The (100) surface of copper phosphide Cu2P (P4/nmm, No. 129) (10.9 Å thick film) was studied in vdW-DF-C09 (remark: doubtful: it includes the strain energy of another functional's geometry), where its surface energy equals 1.4 J/m².
the Cs-K-Sr-Bi compound CsKSr2Bi2 (P4mm, No. 99) was studied in HSE, where its hole mass (harmonic mean over directions) equals 0.758 m_e.
Pb2SSe (Pmn21) was studied in MACE-MPA-0 (machine-learned potential), where its bulk modulus equals 39 GPa.
The (100) surface of Sr2ScO3F (P4/nmm, No. 129) (6.0 Å thick film) was studied in r2SCAN+D3(BJ)-ATM (remark: doubtful: it includes the strain energy of another functional's geometry), where its surface energy equals 1.1 J/m².
Within revTPSS, the (11-20) surface of Ba2AuO2I (R-3m, No. 166) (8.7 Å thick film) is found to have a calculated smallest direct gap of 2.347 eV.
Within GGA-PBEsol, silver on the gold site (5-fold site) in La-Ir-Au-Ga compound La2IrAu3Ga4 (C222, No. 21) (1 of 9 replaced) is found to have a substitution energy of 0.9 eV.
Within DD-RSH-CAM, HfSnGe2O8 (C2/m) is found to have a calculated widest gap near the Fermi level of 5.227 eV and a calculated gap between filled and empty levels of 5.227 eV.
The (010) surface of Au-Ag-Al compound AuAg4Al (Cmmm, No. 65) (12.5 Å thick film) was studied in r2SCAN+SOC, where its surface energy equals 1.1 J/m².
A neutral silver antisite on the gold site (site 4 of 4) in Pd-Au-Ag compound PdAu7Ag4 (P-1, No. 2) (vs. pure elements, 24 atoms/cell) was studied in GGA-PBEsol, where its formation energy equals 0.0 eV.
The (100) surface of Ga5P3As2 (C2, No. 5) (4.4 Å thick film) was studied in r²SCAN, where its surface energy equals 1.4 J/m².
Within GGA-PBEsol, the (11-20) surface of CsClF6 (R-3, No. 148) (7.9 Å thick film) is found to have an electron affinity of 4.7 eV.
Within r²SCAN, chromium on the iron site in iron copper germanide FeCuGe4 (Fmmm, No. 69) (1 of 4 replaced) is found to have a lattice constant a of 8.404 Å, a lattice constant b of 8.390 Å, a lattice constant c of 10.09 Å, a mean distance from the doped site to its 10 nearest neighbours of 2.520 Å and a change in volume per atom of 1.325 %.
The (001) surface of Sc-Ir-Al compound ScIrAl2 (Cmcm, No. 63) (7.0 Å thick film) was studied in SevenNet-0 (machine-learned potential), where its surface energy equals 1.3 J/m².
Within r²SCAN, LiCuAl2Se4 (I-4) is found to have a calculated widest gap near the Fermi level of 2.235 eV and a calculated gap between filled and empty levels of 2.235 eV.
The (110) surface of Ta-Ni compound Ta3Ni2 (I4/mmm, No. 139) (8.9 Å thick film) was studied in DFT-LDA, where its work function equals 4.9 eV.
the Ni-Au-In compound Ni2AuIn (Fm-3m, No. 225) was studied in v2-sregTM, where its reflectance at 589 nm equals 46.70 %, its refractive index at 589 nm equals 2.222, its extinction coefficient at 589 nm equals 2.509, its refractive index at 193 nm equals 1.354 and its extinction coefficient at 193 nm equals 2.030.
MoReSe4 (Pmmn) was studied in HSE06+D3(BJ), where its calculated band gap equals 0.0 eV.
Within HSE, a neutral sulfur antisite on the mercury site in HgS (mercury sulfide) (P4_2/mnm, No. 136) (Hg-rich limit, 32-atom supercell) (remark: doubtful: it includes the strain energy of another functional's geometry) is found to have a formation energy of 2.9 eV.
Within HSE, a neutral Te vacancy (site 2 of 4) in TiMo3Te8 (Cm) (24-atom cell) is found to have a density of states within about 0.4 eV of the Fermi level of 0.305 states/eV per atom.
Ta substituting for Al (13-fold site) in Fe3Al2Si3 (P-1) (1 in 8) was studied in AM05, where its net spin moment of the cell equals 1.931 μB and its largest spin moment on one atom equals 0.349 μB.
Within optB86b-vdW, lead on the aluminum site (site 1 of 3) in Mg-Al compound Mg5Al9 (R-3m, No. 166) (1 of 36 replaced) is found to have a density of states within about 0.4 eV of the Fermi level of 0.414 states/eV per atom.
Within HSEsol, the (010) surface of Ba-Sr-Ag compound Ba2SrAg (Pnma, No. 62) (11.1 Å thick film) is found to have a density of states within about 0.2 eV of the Fermi level of 1.130 states/eV per atom.
Within MGGAC, the (0001) surface of Ca-Y compound CaY3 (P6_3/mmc, No. 194) (11.4 Å thick film) is found to have a calculated band gap of 0.0 eV.
Within HSE, the (010) surface of Ba2BiSbO6 (C2/m, No. 12) (6.0 Å thick film) is found to have a surface energy of 0.7 J/m².